DFT results

Hf0.5Zr0.5O2 (Pca2₁), in-plane lattice fixed to the polar phase's (111) plane at 0% biaxial strain, most stable orientation of this phase, one Hf16Zr16O64 special quasirandom structure / LDA (remark: not checked against measurements) / shortest lattice parameter of the pseudocubic cell: 4.998 Å / intermediate-length cell edge in the pseudocubic setting: 5.014 Å / longest pseudocubic lattice parameter: 5.197 Å
β-Si3N4, interstitial oxygen atom (O_i), total magnetic moment 0 μB for q = 0 and 1 μB for q = -1 / r2SCAN (remark: one charge is never the lowest (negative U); such values missed their lab check) / ħω_eff, charge state q = 0, along the 0/-1 configuration coordinate: 86 meV / ħω_eff, charge state q = -1, along the 0/-1 configuration coordinate: 55 meV